Calculated properties

Task: estimate the r²SCAN result for ScRu2IrC [P4/mmm].
Answer: calculated E$_{g}$ (with SOC) 0.00 eV

Task: estimate the r²SCAN result for RhRuZrMg [#216].
Answer: cell volume per atom 16.1 Å3/atom

Q: What does r2SCAN shifted to the HSE06 gap give for Ba2Si [Pnma]?
A: The refractive index in the long-wavelength limit is 4.10, the clamped-ion dielectric permittivity ε(∞) is 16.8, the refractive index n (λ = 589 nm) is 3.40, the Δn(λ → ∞) is 0.085, the optical anisotropy Δn (589 nm) is 0.108 and the photon energy hν at the 1 per micron onset of direct absorption is 0.36 eV.

Task: estimate the r²SCAN result for Sn$_{3}$InRh$_{4}$Sr$_{2}$ [#115].
Answer: hyperbolic spectral bandwidth Δ(ħω) 0.00 eV and mean imaginary dielectric constant ε₂ due to interband transitions at wavelengths of 800 to 2500 nm 40

Q: What does r²SCAN give for white tin (elemental tin)?
A: The electric field gradient (EFG) V$_{zz}$ at tin nuclei is 4.06 ×10²¹ V/m² and the asymmetry parameter η of the Sn EFG tensor is 0.00.

Q: What does r²SCAN give for SrPd8Zn4 [I4/mmm]?
A: The 4d-projected electron count per Pd site in the occupied bands is 9.5, the DOS-weighted average of E − E$_{F}$ over occupied Pd 4d states is -2.61 eV, the 3d-projected electron count per Zn site in the occupied bands is 10 and the DOS-weighted average of E − E$_{F}$ over occupied Zn 3d states is -7.24 eV.

Task: estimate the r2SCAN+rVV10 result for Mo$_{3}$WTe$_{2}$Se$_{6}$ [#187].
Answer: average net Bader charge per W atom 1.19 e, average net Bader charge per Mo atom 0.92 e, average net Bader charge per Te atom -0.29 e and average net Bader charge per Se atom -0.56 e

Task: estimate the r²SCAN result for CrMnAlC [P-3m1].
Answer: plasma frequency ω$_{p}$ 3.04 eV, Fermi velocity v$_{F}$ (rms) 3.10 ×10⁵ m/s, figure of merit ρ$_{0λ}$ 17.8 ×10⁻¹⁶ Ω m², smallest principal plasma frequency 1.04 eV, Drude plasma energy (maximum over directions) 3.65 eV and ρ$_{0λ}$ along the best axis 12.4 ×10⁻¹⁶ Ω m²